When GeSi6C7 (I-4m2) (on the lattice of SnSi6C7) is calculated with GFN1-xTB (tight binding), the calculated lowest direct bandgap is 2.171 eV.

When SrBaNI (P-3m1) is calculated with HSE06 hybrid DFT, the calculated lowest direct bandgap is 2.005 eV.

When CdSn₃O₄ (Amm2) is calculated with HSE06+D3(BJ) (remark: without LO-TO splitting), the highest Γ-point phonon frequency is 554 cm-1.

We ran HSE06 hybrid DFT on InGa3As4 (Pmm2) (+1% biaxial strain in the (010) plane, other dimensions held) and found that its calculated lowest direct bandgap is 0.752 eV, its elastic strain energy is 2.461 meV/atom and its mean in-plane stress σ_∥ (positive = tensile) is 1.590 GPa. Experimentally, In0.25Ga0.75As (alloy, F-43m) has a band gap of 1.18 eV (film, strained on GaAs, optical measurement).

When KPt₂As₂ (I4/mmm) is calculated with PET-OMat-S (machine-learned potential) (remark: without LO-TO splitting), the highest Γ-point phonon frequency is 185 cm-1.

We ran HSE06 hybrid DFT on zinc-blende AlSb ((110) plane strained biaxially by +0.75%) and found that its calculated lowest direct bandgap is 2.087 eV. In the lab, unstrained AlSb (F-43m) shows a smallest direct gap of 2.2 eV.

We ran DFT (PBEsol) on Ru₂Cu₃ (I4/mmm) and found that its single-crystal elastic constant C33 is 254.2 GPa, its single-crystal elastic constant C44 is 118.6 GPa, its direction-averaged Drude plasma frequency is 6.382 eV, its ω_p (basal plane) is 7.484 eV, its c-axis Drude plasma frequency is 3.187 eV and its orientationally averaged ρλ figure of merit is 5.746 10⁻¹⁶ Ω m².

When TiMnTe₄ (P3̄m1) (pressurized to 0.5 GPa) is calculated with DFT-LDA, the N(E) within ~0.2 eV of E_F is 0.659 states/eV per atom, the spin polarization P close to the Fermi level is -26.12 % and the maximum spin magnetic moment on a single atom is 2.817 μ_B.